DFT results

formula  case  method  remark  average bond length for the stretching mode [Å]
2×1-reconstructed (100) face of silicon with each row consisting of identically oriented NH2–Si–Si–H dimers  band of the symmetric N-H stretch of NH2 bonded to Si (4 modes per cell), slab model with a cell area of 1.2 nm²  rev-vdW-DF2  -  1.024
α-cristobalite SiO2(101) slab bearing 4.9 single silanols (≡Si-OH) per square nanometer of surface  band of the Si-H stretch of SiH3 bonded to O (3 modes per cell) at the reacting site after the step O-H* + SiH3(NiPr2) → O-SiH3* + HNiPr2, slab model with a cell area of 1.6 nm²  rev-vdW-DF2  the product may have lower forms  1.491